First-principles data

AgAsK₂Se₄ in Fddd
functional: DFT (PBE)
net magnetization: 0.00 Bohr magnetons per atom